Calculated properties

We ran DFT (r2SCAN) on WMoGeSi3 (Cm) and found that its formation energy is -0.27 eV/atom.
When tetragonal Cd1 P1 Pt5 (P4/mmm) is calculated with DFT (PBEsol), the theoretical energy band gap is 0.00 eV.
We ran hybrid DFT (HSE06) on GdGa3O6 (R3) (+2.4% uniaxial strain along [0001]) and found that its magnetization M is 0.70 μ_B/atom.
We ran r2SCAN-L on tetragonal Ag1 Ir2 Mg3 (P4/mmm) and found that its theoretical energy band gap is 0.00 eV.
When PdCu (R-3m) is calculated with DFT (r2SCAN), the basal-plane ρλ is 7.294 10⁻¹⁶ Ω m² and the ρλ along the c-axis is 11.95 10⁻¹⁶ Ω m².
We ran DFT (PBEsol) on tetragonal Al1 Rb1 Te2 (I4/mcm) and found that its mean atomic volume is 33.0 Å³/atom.
We ran MACE-MPA-0+D3(BJ) (machine-learned potential) on trigonal O6 Ru1 Sr1 Te1 (P312) and found that its mean atomic volume is 14.4 Å³/atom.
When Zn3Al2Te6 (R3) is calculated with DFT (r2SCAN), the electron band mass is 0.17 m₀.
In the lab, AuIn (phase not stated) shows a band gap of 0 eV (a metal, no gap). We ran DFT (PBEsol) on AuIn (Pm-3m) and found that its theoretical energy band gap is 0.00 eV.
We ran DFT (r2SCAN) on Mg2YAu2 (I4/mmm) and found that its mean atomic volume is 21.3 Å³/atom.
When tetragonal ordered Hf1.5Zr0.25Ti0.25Rh (I4mm) is calculated with mBEEF, the mean atomic volume is 17.8 Å³/atom.
We ran WC on tetragonal Cr1 Rh4 (I4/m) and found that its near-Fermi-level density of states (DOS, window half-width ≈ 0.2 eV) is 1.054 states/eV per atom, its spin polarisation of the electronic states near the Fermi level is 19.45 % and its maximum site-projected spin moment is 1.967 μ_B.